DFT results

crystal, space group, method, width of Eu²⁺'s emission band at 300 K [meV]
K₄Ca(CN₂)₃, Im3̄m, a calculation of Eu²⁺'s light (r2SCAN+U ΔSCF and a learned potential's force constants), 229
CaMgSiS₄, Pnma, a calculation of Eu²⁺'s light (r2SCAN+U ΔSCF and a learned potential's force constants), 222
strontium aluminum sulfide (SrAl₂S₄), Cccm, a calculation of Eu²⁺'s light (r2SCAN+U ΔSCF and a learned potential's force constants), 150
BaCaSiSeS3, Pnma, a calculation of Eu²⁺'s light (r2SCAN+U ΔSCF and a learned potential's force constants), 252